{"formula": "HfZrO4", "sg": "Pc, no. 7", "case": "complex of a Sr atom occupying a Hf lattice site and a Si atom occupying a Hf lattice site, polar orthorhombic phase, Hf and Zr in alternate (001) planes, charge -1, spin 1/2, about C1 symmetry, nucleus: Sr with 8 O at 2.35 to 2.93 Å, part of the defect, 4.54 Å from the atom with the most spin", "xc": "HSE06 hybrid DFT", "remark": "this charge is never the stable one; the isotropic part lacks core polarization", "principal ⁸⁷Sr hyperfine value (smallest in size) [MHz]": -3.12, "principal ⁸⁷Sr hyperfine value (middle in size) [MHz]": -3.12, "principal ⁸⁷Sr hyperfine value (largest in size) [MHz]": -6.95}